| compound | symmetry | system | functional | remark | top optical phonon [cm-1] |
|---|---|---|---|---|---|
| orthorhombic Y2PtAu | Amm2 | - | PET-OMAD-S (machine-learned potential) | without LO-TO splitting | 177 |
| monoclinic K2Na2ZrS3Se | Cm | - | r²SCAN | without LO-TO splitting | 381 |
| monoclinic TiSn3Se8 | P2/m | - | rVV10 | without LO-TO splitting | 241 |
| tetragonal Nb2Ni | I4/mcm | +2.4% biaxial strain in the (100) plane, other dimensions held | GGA-PBEsol | without LO-TO splitting | 281 |
| hexagonal Ru5Ni | P-6m2 | at 10 GPa | r²SCAN | without LO-TO splitting | 290 |
| ScNiCuZn | F-43m | - | GGA-PBEsol | without LO-TO splitting | 267 |
| Cd6ZnS7 | R3m | - | PET-OMat-S (machine-learned potential) | without LO-TO splitting | 304 |
| rhombohedral CaHfN2 | R-3m | - | GGA-PBEsol | without LO-TO splitting | 619 |
| orthorhombic Zr3PdPt2Zn3In3 | Imm2 | - | GGA-PBEsol | without LO-TO splitting | 206 |
| trigonal BaAg2S2 | P-3m1 | - | r²SCAN | without LO-TO splitting | 255 |
| Hf5Pd3 | P4/mmm | on the lattice of Hf5Ni3 | r²SCAN | without LO-TO splitting | 189 |
| Li2PbGeS4 | I-42m | on the lattice of Li2PbGeSe4 | GGA-PBEsol | without LO-TO splitting | 354 |
| Ti2TaW5 | C2/m | +3% biaxial strain in the (001) plane | GGA-PBEsol | without LO-TO splitting | 291 |
| ScGaN2 | P3m1 | -3% uniaxial strain along [1-100] | PET-MAD-S 1.6 (machine-learned potential) | without LO-TO splitting | 654 |
| tetragonal AlCuN | P4/nmm | at 12 GPa | r²SCAN | without LO-TO splitting | 704 |
| Ba4Cd2Sb3P | Cm | - | PET-MAD-S 1.6 (machine-learned potential) | without LO-TO splitting | 226 |